Ga2Al3BN6 (P3m1) / RPBE / electron band mass: 0.29 m0
δ′-NbN (P63/mmc) / DFT-PBEsol (remark: doubtful) / avg. Fermi velocity vF: 4.742 10⁵ m/s